Task: estimate the LDA result for Ba2RuSnO6 in P4/mmm, tetragonal.
Answer: volume 13.0 Å³/atom

Q: What does PBEsol give for TiY3N4 in Pm, monoclinic?
A: The bulk modulus B_0 is 139 GPa.

Q: What does PBEsol give for LaRu2Sb2 in I4/mmm, tetragonal?
A: The ΔE_f is -0.50 eV per atom.

Q: What does PET-MAD-S 1.6 (machine-learned potential) give for CdZn2O3 in Cmc2_1, orthorhombic?
A: The volume is 13.1 Å³/atom.

Q: What does mTASK give for CaGeN in P4/nmm?
A: The DOS within ~0.2 eV of E_F is 0.153 states/eV per atom.

Task: estimate the LDA result for LiTlGeF6 in P312, trigonal.
Answer: theoretical band-gap energy 4.25 eV

Q: What does rSCAN give for Li2Mg2AsP in P-4m2 (1 + 1 superlattice)?
A: The ΔE_f is -0.90 eV per atom.

Q: What does MACE-MPA-0 (machine-learned potential) give for Pb4Zn2SnTe7 in R3m?
A: The volume is 32.9 Å³/atom.